Calculated properties

We ran r2SCAN+rVV10 on the reaction P-O + CH3OH → P-OCH3 + H-O of one molecule with one P-O bond in P-doped amorphous SiO2 (PSG) with eight Si atoms for every P atom (simulation cell Si32P4O74) (P–O scission at a site chosen as representative, 1.56 Å bond, target P bound to 4 O, leaving-group O shared by 1 P and 1 Si with a bridging angle of 144°) (remark: this method missed its lab check on reaction energies; the glass is a bond-switching model) and found that its free energy of reaction (each gas at 1 bar, 25 °C) is 0.49 eV, its free energy of reaction (each gas at 1 bar, 400 °C) is 1.18 eV and its free energy of reaction (each gas at 1 bar, 900 °C) is 2.06 eV. When SiH4 on acac-precovered Mo(110) (2.3 acac/nm²) (1.75 nm² cell, acac: acetylacetonate) is calculated with optB88-vdW//rev-vdW-DF2 (remark: the same calculation in rev-vdW-DF2 missed its lab check on clean surfaces; an adsorbed state may be short-lived; it may split as it lands; the layer has a lower arrangement that the search missed), the adsorption energy (negative if bound) is -1.97 eV. When the band of the symmetric C-H stretch of CH3 bonded to Al (2 modes per cell) at the reacting site before the step O-H* + O-AlMe2* → (O)2AlMe* + CH4 (earlier: AlMe3 monomer binds at O-H and loses Me as CH4) on amorphous InGaZnO4 with 6.9 OH/nm² (in-plane cell area of 1.2 nm²) is calculated with DFT-PBEsol (remark: not checked against measurements; one small patch, and a learned potential made the glass; rough, from few k-points), the infrared intensity (per cell, summed over both in-plane directions) is 66 km/mol. We ran PBEsol on rescaled r2SCAN geometries on a substrate-free layer, 0.21 nm thick, parallel to the (100) plane of dimolybdenum nitride (Mo2N) [I41/amd] (1 monolayer) (remark: this method missed its lab check on elements' work functions) and found that its work function is 4.91 eV. When ReAl6 [Cmcm] (0.2 at% Al above stoichiometry) is calculated with PBEsol + dilute-defect thermodynamics (remark: the same calculation in r2SCAN missed its lab check on diffusion in compounds), the effective activation energy at 300 °C of diffusion by the Al vacancy, formation plus migration (along c) is 1.86 eV and the effective activation energy at 300 °C of diffusion by the Al interstitial, formation plus migration (along c) is 1.57 eV. We ran r2SCAN+rVV10 on Mg-Hf co-doped wurtzite AlN with 8.33% Mg and 8.33% Hf on the cation sites ((0001) film, +2% epitaxial strain, one Al40Mg4Hf4N48 SQS supercell) and found that its mean Bader charge of Al is 2.50 e. We ran HSE06 ΔSCF on r2SCAN+rVV10 geometries on an Al atom (in C4H10AlO; bonded to O and C, and to 2 O of the surface) of the adsorbed product of the step O-H* + AlMe2(OiPr) → O-AlMe(OiPr)* + CH4 on hydroxylated (001) surface of anatase TiO2 with 4.7 terminal OH groups per nm² (adsorption density 0.78 nm⁻²) (remark: its lab check passed, but had no case like this; the real surface's full reconstruction is left out; its calibration, in a metal, may not carry over; the product may have lower forms) and found that its core-level Al 2p3/2 binding energy (from the vacuum level of the adsorbate-free surface, calibrated to one measured line) is 78.74 eV. We ran HSE06-D3(BJ)//r2SCAN+rVV10 on the etch step (*N)2(*NH)SiCl + HF(g) + H2O(g) → (*N)2SiClF + *NH2 + H2O(g) (HF breaking the Si-N back bond (to *NH), with H2O as the proton's relay) on β-Si3N4(0001) with a mixed termination of 6.0 NH and 6.0 Cl per nm² (simulation cell of 1.50 nm²) (remark: one edge is a state of the slab's back) and found that its calculated gap of the thin slab with its surface states (before the step) is 4.97 eV, its highest occupied level of the slab (before the step, relative to vacuum) is -7.06 eV and its lowest unoccupied level of the slab (before the step, relative to vacuum) is -2.09 eV.